HexSH adsorbed on amorphous SiO2 with 4.1 OH per nm², coverage 0.69 per nm², intact by r2SCAN+rVV10 (remark: one small patch, and a learned potential made the glass; the surface is metastable, as it has a lower form) -> distortion energy of the surface on adsorption 0.16 eV, deformation energy of the adsorbate 0.04 eV, interaction energy of the deformed adsorbate and surface -1.25 eV, nonlocal dispersion component of E_ads -0.53 eV
amorphous InGaZnO4 (cooled at 270 K/ps), O atom (bonded to 1 In, 1 Ga and 1 Zn; 3.41 Å from the defect) at interstitial H (charge -1; as a hydroxyl; nearest metals Zn at 2.4 Å, Zn at 2.5 Å, Ga at 2.5 Å, Zn at 2.9 Å and Zn at 3.1 Å) by r2SCAN (remark: not checked against measurements; a learned potential made the glass; metals trap two of the electrons, and in HSE06 such forms are almost never as stable as charge +1; without the cell's charged background, about 0.2 eV higher per unit of positive charge; with the core hole its sign may differ) -> O 1s XPS binding energy shift (initial-state approximation) referenced to the mean of all O sites in the defect-free film -0.14 eV, defect-induced initial-state shift in the O 1s binding energy of the same atom 0.11 eV